DFT (r2SCAN) gives Cd$_3$SrCs$_4$F$_{12}$ in Im-3m an average electron effective mass of 0.51 m0.

r2SCAN+rVV10 gives C$_{14}$H$_{26}$N$_4$ in P-1 an average electron effective mass of 4.00 m0.